crystal  theory  remark  Eth (thermochemical, 0 K) [eV]
the gas-phase ion-pair formation e⁻ + Ir(C5Me5) → Ir⁻ + C5Me5⁺ + e⁻  ωB97M-V//ωB97X-D3(BJ)  not checked against measurements; a ground state's spin is unsure  8.42
the gas-phase dissociative ionization e⁻ + FCO → CF + O⁺ + 2 e⁻  r²SCAN-D4//ωB97X-D3(BJ)  not checked against measurements  20.80